Computed values

monoclinic WInO₄ (P2₁/c), sulfur-for-oxygen substitution (2-fold site), substituted fraction x = 1/16 by r²SCAN -> substitution energy E_sub 3.8 eV
Zr6C2NSe3 (C2/m), P substituting for Se (site 1 of 2), 1 in 9 by r²SCAN -> substitution energy E_sub 0.2 eV
hexagonal Y₂Ni₁₂P₇ (P6̄), chlorine-for-phosphorus substitution (3-fold site), substituted fraction x = 1/14 by r²SCAN -> substitution energy E_sub 1.2 eV
monoclinic Ga₄PAs₃ (Cm), carbon-for-arsenic substitution (site 6 of 6), substituted fraction x = 1/12 by r²SCAN+SOC (remark: doubtful: it includes the strain energy of another functional's geometry) -> substitution energy E_sub 2.7 eV